{"compound": "amorphous phosphosilicate with a 1:8 phosphorus-to-silicon atom ratio (represented by Si32P4O74)", "system": "reaction P=O + H2O → P(OH)-OH of one molecule with one P=O bond, at one 1.45 Å bond picked for a low transition state, with the attacked P bonded to 4 O, and the double bond's O to 1 P, in the product", "method": "r2SCAN+rVV10", "remark": "the glass is a bond-switching model", "net atomic charge on the attacked P (Bader) [e]": 3.77, "Bader charge on the O atom of the double bond [e]": -1.37, "QTAIM charge of the molecule's O atom [e]": -1.40, "QTAIM charge of the transferred H atom [e]": 0.64}